[r2SCAN disordered spins] allabogdanite (Fe2P) in Pnma, transition: Curie: mean-field Curie temperature from disordered local moments = 846 K
[PBE disordered spins, mean field] Fe7As in I4/mmm, transition: Curie: mean-field Curie temperature from disordered local moments = 1236 K